compound & symmetry & system & functional & remark & result \\
\hline
copper (Cu) & No. 225 & brittle cleavage along a (100) sheet of Ag solutes occupying Cu lattice sites, 3.92 Ag atoms/nm² (1 per 4 primitive in-plane cells), charge-neutral supercell, cleavage plane between atomic layers 1.79 Å apart, Ag in the crystal prior to cleavage & DFT (r2SCAN) & - & Ag Bader charge -0.17 e; shortest silver-copper distance 2.527 Å; dilation normal to the plane of the sheet 0.19 Å \\
Ag atom dissolved interstitially in amorphous Si2N2O & - & q = +1, ensemble mean over amorphous models, lowest-energy site in each & DFT (r2SCAN) & a learned potential made the glass; the guest binds to a flaw of the glass in some cells & q_Bader(Ag) 0.66 e; total spin moment M_tot 0.0 Bohr magnetons \\